Formula & System & Functional & Remark & Magnitude of the negative IR difference peak per cell, as the intensity of one line of equal height [km/mol] \\
\hline
hydroxylated α-cristobalite SiO2(101) (single silanols, 4.9 OH/nm²) & loss peak (mostly the O-H stretch of weakly hydrogen-bonded OH bonded to Si; the higher in wavenumber of 2 such) in the infrared difference spectrum (after less before, reacting groups only, field normal to the surface, 20 cm-1 line width) of the step O-HfCl3* + O → O-HfOCl2* + Cl (earlier: HfCl4 binds at O-H and loses Cl as HCl), 1.6 nm² per periodic cell & r²SCAN+rVV10 & not checked against measurements; the product may have lower forms & 70 \\